Within PBE0-D3(BJ)//ωB97X-D3(BJ), the gas-phase ion-pair formation e⁻ + HiPr-fmd → iPr-fmd⁺ (rearranged) + H⁻ + e⁻ (parent molecule: N,N'-diisopropylformamidine) (remark: not checked against measurements) is found to have a thermochemical threshold at 0 K of 9.06 eV. Within CCSD(T)//ωB97X-D3(BJ), Cl⁻ production by DEA to gas-phase CFClI with CFI as the neutral fragment (remark: not checked against measurements) is found to have a thermochemical threshold at 0 K of -0.90 eV. Within PBE0-D3(BJ)//ωB97X-D3(BJ), the gas-phase reaction e + GeHBr₃ → GeBr₃ + H⁺ + 2e (remark: not checked against measurements) is found to have a thermochemical threshold at 0 K of 16.63 eV. the gas-phase dissociative ionization e⁻ + InCl2(Me-amd) → InCl2⁺ + Me-amd + 2 e⁻ (Me-amd: N,N'-dimethylacetamidinato) was studied in ωB97M-V//ωB97X-D3(BJ) (remark: not checked against measurements), where its thermochemical threshold at 0 K equals 11.62 eV. the gas-phase dissociative electron attachment e⁻ + P(iPr)Cl2 → P(iPr)Cl + Cl⁻ was studied in ωB97M-V//ωB97X-D3(BJ) (remark: not checked against measurements), where its thermochemical threshold at 0 K equals -0.04 eV. the gas-phase EI fragmentation pathway In(O₂CH)₃ + e⁻ → [In(O₂CH)₂]⁺ + O₂CH + 2e⁻ was studied in B2GP-PLYP-D3(BJ)//ωB97X-D3(BJ) (remark: not checked against measurements), where its thermochemical threshold at 0 K equals 11.78 eV. Within PBE0-D3(BJ)//ωB97X-D3(BJ), H atom elimination from WH₂F upon gas-phase electron capture to leave the WHF⁻ anion (remark: not checked against measurements; a ground state's spin is unsure) is found to have a thermochemical threshold at 0 K of 1.94 eV. Within PBE0-D3(BJ)//ωB97X-D3(BJ), F⁻ production by DEA to gas-phase GaH₂F with GaH₂ as the neutral fragment (remark: not checked against measurements) is found to have a thermochemical threshold at 0 K of 2.29 eV.